crystal & space group & system & theory & result \\
\hline
orthorhombic VO$_{2}$ & No. 74 & double counting: following, kelvin: 600 & PBEsol+DMFT at 600 K & magnetic ions' share of the states at the poorer edge of the gap by DMFT, taken as 0 if there is no gap or a wide band sets it 0.0 % \\
monoclinic BiLi$_{11}$O$_{8}$ & No. 12 & - & an optimally tuned hybrid with spin-orbit coupling & theoretical band gap 4.80 eV \\
RbReN3Cl5 & Immm & - & r2SCAN+rVV10 & density 3.14 g/cm³; energy above competing phases 31 meV/atom \\
ThPa2Hf2P5 & R-3m & - & DFT (r2SCAN) & density 9.62 g/cm³; energy above competing phases 29 meV/atom; cohesive energy 6.31 eV/atom; states at Fermi level 0.71 per eV per atom \\